Task: estimate the HSE06 hybrid DFT result for Ru2MgO8 [P1, #1].
Answer: computed direct gap E_g^dir 0.64 eV

Task: estimate the r2SCAN meta-GGA result for ScAsSe [P4/nmm].
Answer: mass per unit volume 5.61 g cm⁻³, energy relative to competing phases 63 meV atom⁻¹ and N(E_F) 0.14 per eV per atom